Calculated properties

Crystal; Symmetry; Case; Method; Remark; Surface energy per unit area [J m-2]
Hf12Re5Os4Au5; P4/mmm, No. 123; (001) facet; r²SCAN; -; 1.43
Pb2TiS4; Pbam, No. 55; (011) facet; r²SCAN+rVV10; -; 0.38
silver oxide (Ag2O); Ibam, No. 72; (011) facet; r²SCAN; -; 0.73
titanium tetrafluoride (TiF4); P1, No. 1; (101) facet; r²SCAN+U+rVV10; -; 0.30
WMoGa2B2; Pmmn, No. 59; (001) facet; r²SCAN; -; 1.55
NiPdSi2; P21/m, No. 11; (11-1) facet, treated as non-magnetic; r²SCAN; -; 1.50
thallium hexafluoroantimonate (TlSbF6); R-3, No. 148; (01-12) facet; r²SCAN+rVV10; -; 0.24
Zr2BeAl3; R-3m, No. 166; (11-23) facet; r²SCAN; -; 1.91
Ni6Si2B; P-62m, No. 189; (10-10) facet, treated as non-magnetic; r²SCAN; -; 2.34
TlAgCdTe2; Pnma, No. 62; (302) facet; r²SCAN+rVV10; perhaps lowered by a distortion; 0.39
B5CN4; Pmma, No. 51; (012) facet; r²SCAN; -; 3.05
tantalum disulfide (TaS2); P-62c, No. 190; (0001) facet; r²SCAN+rVV10; -; 0.16
Ca26ThC27Se9; P3m1, No. 156; (11-21) facet; r²SCAN; -; 0.86
LiMgCuAl; I-4m2, No. 119; (101) facet; r²SCAN; -; 1.00
Cu3Pa7O19; P63/m, No. 176; (10-12) facet; r²SCAN; may be polar; 1.14
LaBN2; R-3c, No. 167; (10-11) facet; r²SCAN+rVV10; -; 1.44
CaY7Ag2GeSi6As3; R3m, No. 160; (10-14) facet; r²SCAN; -; 1.09
Ca2Re2O7; Cmc21, No. 36; (010) facet; r²SCAN; may be polar; 0.84
Fe4GaB4; Immm, No. 71; (121) facet; r²SCAN; -; 1.92
rhombohedral samarium aluminate; -; (10-14) facet; r²SCAN; -; 1.55
ZrFeCo; Imma; (001) surface; r²SCAN; -; 2.37
Li3AlO3; C2221, No. 20; (110) facet; r²SCAN; -; 0.82
La16TbIr15O48; P1, No. 1; (11-1) facet; r²SCAN; may be polar; 1.40
TaPt3; Pmmn, No. 59; (021) facet; r²SCAN; -; 2.30